cubic perovskite strontium metasilicate, Si_i center, in the growth that favours it most by r²SCAN with HSE06 band edges (remark: further charges may be stable) => formation energy with Fermi level at valence band top (charge +4) -3.49 eV, formation energy with Fermi level at valence band top (charge +2) -0.08 eV, formation energy with Fermi level at valence band top (charge +1) 4.59 eV, formation energy with Fermi level at valence band top (charge 0) 9.29 eV
C (Fd-3m), Si on C's site next to Si on C's site by DFT-HSE06 (remark: shallow levels aren't counted) => highest stable charge 1 e, lowest stable charge -2 e
1T-tin diselenide (P-3m1), Ga_Sn center by r²SCAN+rVV10 with HSE06 band edges => zero phonon line (electron capture at charge 0) 0.78 eV, relaxation energy (electron capture at charge 0) 0.35 eV, mean phonon energy (electron capture at charge 0) 17 meV, lower bound on the Huang Rhys factor (electron capture at charge 0) 20.5, classical barrier to nonradiative capture (electron capture at charge 0) 0.13 eV, emission peak if radiative (electron capture at charge 0) 0.43 eV
Rh0.75Pb0.25O2 (P42/mnm), configurationally random alloy by DFT-r2SCAN => mean sizes of spin moments in atomic spheres (Rh) 0.44 μB, mean sizes of spin moments in atomic spheres (O) 0.14 μB
AlGa3Co4 (P4/mmm), neutral V_Ga center, site 1c at 0.5 0.5 0, Ga-rich by DFT-r2SCAN (remark: ends as Co on Ga's site beside a vacancy of Co) => unrelaxed formation energy 2.54 eV, change of net moment 2.7 μB
ZnMg2N2 (I4/mmm), V_Zn center by r²SCAN with HSE06 band edges (remark: further charges may be stable) => transition level above valence band (+4/+3) 0.10 eV, transition level below conduction band (+4/+3) 1.23 eV, transition level above valence band (+3/+2) 0.50 eV, transition level below conduction band (+3/+2) 0.83 eV, transition level above valence band (+2/+1) 1.18 eV, transition level below conduction band (+2/+1) 0.15 eV
Ca5SrO6 (C2/m), (131) face, terminated by Ca5SrO6 over Ca5SrO6, from the bulk band edges by DFT-HSE06 => ionization energy 4.87 eV
anorpiment (arsenic trisulfide) (P-1), S_As center, site 2i at 0.19 0.83 0.16 by DFT-HSE06 (remark: further charges may be stable) => transition level above valence band (+1/-1) 1.10 eV, transition level below conduction band (+1/-1) 1.53 eV
zincblende indium phosphide (F-43m), Be_In-C_P associate by DFT-HSE06 (remark: Be_In–C_P(+3) has rearranged away from the named sites) => metastable transition level above valence band (+3/+2) 0.35 eV, metastable transition level below conduction band (+3/+2) 1.00 eV
BaSrO4 (C2/m), (001) face, terminated by SrO2 over O, from the bulk band edges by DFT-HSE06 => ionization energy 4.40 eV
ZnBeSi2As4 (I-4), Li_Be center, in the growth that favours it most by r²SCAN with HSE06 band edges => formation energy with Fermi level at valence band top (charge 0) 1.07 eV, formation energy with Fermi level at valence band top (charge -1) 1.12 eV
PtN2 (Pa-3), N vacancy by r²SCAN with HSE06 band edges (remark: further charges may be stable) => transition level above valence band (+1/0) 0.78 eV, transition level below conduction band (+1/0) 1.67 eV, transition level above valence band (0/-1) 1.35 eV, transition level below conduction band (0/-1) 1.10 eV
calcium ferrite-type CaAl2O4, (101) face, terminated by O (out of AlO) over half a plane of O, Al (out of AlO) and Ca, from the bulk band edges by DFT-HSE06 => ionization energy 8.52 eV
HfSiO4 (hafnium silicate) (I41/amd), Ti_Hf-V_Si associate by DFT-HSE06 (remark: Ti_Hf–v_Si can rearrange into a lower defect) => net spin moment (charge -1) 1 μB, net spin moment (charge -3) 1 μB
inverse Heusler CoFe2Si (F-43m), (111) face, terminated by Fe over Co by DFT-r2SCAN => work function 4.15 eV
CuAu-ordered Ga2AsP (P-4m2), (001) surface, ending in half a plane of Ga over As, from the bulk band edges by DFT-HSE06 => electron affinity 3.11 eV